Calculated properties

Ra4ScWReO12 (R3m, no. 160) / r2SCAN / energy separation between the two highest valence bands 0.00 eV
KTl3In2I6 (C2/m, no. 12) / r2SCAN+rVV10 / energy separation between the two highest valence bands 0.25 eV
La2ZnSe4 (Fd-3m) / r2SCAN+rVV10 / energy separation between the two highest valence bands 0.00 eV
BaU2O7 (I41/amd, no. 141) / r2SCAN / energy separation between the two highest valence bands 0.00 eV
ErCo(CN)6 (P63/mmc, no. 194) / r2SCAN / energy separation between the two highest valence bands 0.00 eV
C5H5N5O2 (P-1, no. 2) / r2SCAN+rVV10 / energy separation between the two highest valence bands 0.06 eV
Tl2CaNb2O7 (C2/m, no. 12) / r2SCAN+rVV10 / energy separation between the two highest valence bands 0.18 eV
C8H5FeNO2S (P-1) / r2SCAN+rVV10 / energy separation between the two highest valence bands 0.00 eV